Calculated properties

r²SCAN gives Al2Li3Ni4 (space group P-3m1) a density ρ of 4.98 g/cc, an energy relative to the most stable decomposition products of 70 meV/atom, an E_coh per atom of 3.66 eV/atom and a DOS at the Fermi level of 0.35 per eV per atom.

r2SCAN+rVV10 predicts that Li2SnSiS4 (space group I-42m) has a density ρ of 3.06 g/cc, an energy relative to the most stable decomposition products of 23 meV/atom and an E_coh per atom of 3.98 eV/atom.